First-principles data

- α-Al₂O₃ (R3̄c, No. 167), Hf–H defect pair (Hf_Al–Hᵢ), net spin 0 μB at charge +2 and 1 μB at charge +1, in a metastable form at charge +2: DD-r²SCAN (remark: one charge is never the lowest (negative U); the pair isn't bound at some charges) mass-weighted lattice relaxation ΔQ between the +2 and +1 charge states 2.30 amu^½ Å, maximum atomic displacement between charge states +2 and +1 1.12 Å